{"compound": "tI32-BaGe3", "method": "MACE-MPA-0 (machine-learned potential)", "Hill shear modulus [GPa]": 21.73, "Hill-averaged Young's modulus [GPa]": 56.23, "elastic stiffness c11 [GPa]": 82.36, "elastic stiffness c12 [GPa]": 26.09, "elastic stiffness c13 [GPa]": 28.56, "elastic stiffness c33 [GPa]": 77.63}
{"compound": "ScIn4GaN6", "space_group": "P3", "system": "neutral Ga-on-In antisite (site 1 of 2), 36-atom cell", "method": "DFT-HSE06", "average outward displacement of the defect's nearest neighbors [Å]": -0.155, "displacement d_max of the most displaced host atom [Å]": 0.167}
{"compound": "Ba2ZnPAs", "space_group": "P21/m", "method": "DFT-r2SCAN", "m_h* (harmonic average over directions) [m_0]": 0.253}
{"compound": "intermetallic In6Ga2Bi", "space_group": "C2/m", "system": "(110) facet, 8.5 Å thick layer", "method": "DFT-HSE06", "calculated band gap [eV]": 0.00}